Calculated properties

Zr2AgAuZn4 [Amm2] | r2SCAN meta-GGA | atomic volume 17.0 Å3/atom
trigonal Na₂SrO₂ (112̄0) surface [#164], 5.6 Å thick film | DFT (PBEsol) | calculated minimum direct energy gap 1.561 eV
monoclinic KCr₃S₅ [#12], neutral V_S (site 4 of 5), 36-atom supercell, elemental reference states | DFT (PBEsol) (remark: not the ground state) | formation enthalpy 2.89 eV
monoclinic MnZn₂O₃ [#9], neutral Hᵢ, 36-atom simulation cell | HSE06 hybrid DFT (remark: doubtful) | total spin magnetic moment of the cell 0.250 μ_B | highest spin magnetic moment among all atomic sites 4.487 μ_B
monoclinic Cd₃Zn₃Se₅Te [#8], neutral V_Cd (site 2 of 3), 36-atom simulation cell | r2SCAN+rVV10 | calculated largest gap near E_F 1.278 eV | calculated energy separation between the highest filled and lowest empty states 0.000 eV
monoclinic VWAs₈ [#5] | DFT (PBEsol) | calculated VBM–CBM gap 0.00 eV
tetragonal Rb₂GeBr₂I₂ (100) surface [#139], 13.6 Å thick film | HSE06 hybrid DFT | electron affinity χ 3.37 eV
trigonal ZrPtSe₂Te₂ [#164], neutral V_Te, 24-atom simulation cell | rev-vdW-DF2 | D(E) averaged from about 0.4 eV below to about 0.4 eV above E_F 0.380 states/eV per atom
NiAs-type aluminum phosphide [#194] | HISS | D(E) averaged from about 0.4 eV below to about 0.4 eV above E_F 0.080 states/eV per atom
rhombohedral Ca₃TaNb₃N₈ [#166] | r2SCAN meta-GGA | cell length a 6.260 angstrom | c-axis lattice parameter 16.85 angstrom
tetragonal ordered W₀.₇₅Mo₀.₂₅ [#129] | BEEF-vdW | calculated VBM–CBM gap 0.00 eV
orthorhombic LaTe₂S [#63], sheet, number of layers: 2 | HSE06+D3(BJ) | calculated VBM–CBM gap 0.00 eV
Sm2CN2O2 [P-3m1], (11-20) surface, 9.5 Å film | DFT (PBEsol) | highest spin magnetic moment among all atomic sites 4.950 μ_B
tetragonal Zr₅C₂N₃ [#139], neutral V_N (site 1 of 2), 50-atom supercell, elemental reference states | r2SCAN meta-GGA | formation enthalpy 3.60 eV
monoclinic ordered TaWS₁.₅Se₂.₅ [#6], neutral V_Ta (site 1 of 2), 24-atom supercell, elemental reference states | rVV10 | formation enthalpy 3.82 eV
monoclinic Ge₂Si₅ [#12] | HSE06 hybrid DFT | minimum interatomic distance excluding H atoms 2.354 angstrom